First-principles data

ordered Hf₀.₂Zr₀.₈O₂ (space group I4/m), substitutional niobium impurity at the hafnium site (NbHf), 1 in 4 | PBEsol | total spin moment per cell 0.999 μ_B | maximum site-projected spin moment 0.835 μ_B